Crystal	Theory	Remark	Interatomic distance between the central palladium atom and the bromine atom of the ligand [Å]	Partial charge on the central Pd from IAO population analysis [e]	Bader charge of the central Pd atom [e]
gaseous PdBr2	PBE0-D3(BJ)	a ground state's spin is unsure	2.295	0.49	0.45